Simulation summary

PbBe2(PO4)2 [P2_1/c]
functional: r2SCAN meta-GGA
electron mass (at 13° from the normal to the ab plane): 1.9 m_e
electron mass (at 13° from a): 3.5 m_e
electron mass (along b): 4.6 m_e

Sr3Fe2MoO9 [C2/m]
functional: r²SCAN+U
electron mass (along c): 0.63 m_e
electron mass (normal to the bc plane): 24 m_e

Li3Ca2US6 [C2/m]
functional: r2SCAN meta-GGA
electron mass (along a): 4.3 m_e
electron mass (along b): 5.2 m_e

MgPtO3 [Cmcm]
functional: r2SCAN meta-GGA
electron mass (along a): 0.53 m_e
electron mass (along b): 1.6 m_e
electron mass (along c): 10 m_e

Gd2PuO6 [Immm]
functional: r2SCAN meta-GGA
electron mass (along b): 2.1 m_e
electron mass (along a): 2.3 m_e
electron mass (along c): 2.5 m_e

Sr4SnN4 [P-1]
functional: r2SCAN meta-GGA
electron mass (at 5° from the normal to the bc plane): 0.26 m_e
electron mass (at 9° from the normal to the ab plane): 0.27 m_e
electron mass (at 4° from b): 0.31 m_e

C3H3O2N4I [P-1]
functional: r²SCAN+rVV10
electron mass (at 10° from [1−10]): 3.5 m_e
electron mass (at 13° from [110]): 4.7 m_e
electron mass (at 5° from the normal to the ab plane): 50 m_e

RbYCoCl6 [C2]
functional: r²SCAN+U+rVV10
electron mass (along b): 30 m_e

Al4SnO7 [Pmn2_1]
functional: r2SCAN meta-GGA
electron mass (along c): 0.63 m_e
electron mass (along a): 0.65 m_e
electron mass (along b): 0.72 m_e

V2O5 [C2/m]
functional: r²SCAN+rVV10
electron mass (along b): 1.3 m_e
electron mass (at 14° from the normal to the bc plane): 3.6 m_e
electron mass (at 14° from c): 7.6 m_e

C11H10O2 [P-1]
functional: r²SCAN+rVV10
electron mass (at 14° from the normal to the ac plane): 6.4 m_e
electron mass (at 5° from a): 22 m_e
electron mass (normal to the ab plane): 27 m_e

Ba2SrAs2 [P2_1/c]
functional: r²SCAN+rVV10
electron mass (along b): 0.86 m_e
electron mass (at 11° from c): 1.3 m_e
electron mass (at 11° from the normal to the bc plane): 1.5 m_e

Rb2ThI4Cl2 [C2/m]
functional: r²SCAN+rVV10
electron mass (along b): 1.1 m_e
electron mass (at 17° from [10−1]): 2.0 m_e
electron mass (at 21° from [101]): 12 m_e

CH2O2·HF [Pnma]
functional: r²SCAN+rVV10
electron mass (along a): 4.1 m_e
electron mass (along b): 9.1 m_e
electron mass (along c): 11 m_e

CsK2CaBr5 [Immm]
functional: r²SCAN+rVV10
electron mass (along c): 0.39 m_e
electron mass (along a): 0.40 m_e
electron mass (along b): 0.44 m_e

Ga(SO4)(OH) [C2/c]
functional: r2SCAN meta-GGA
electron mass (at 14° from the normal to the bc plane): 0.41 m_e
electron mass (at 14° from c): 0.46 m_e
electron mass (along b): 0.59 m_e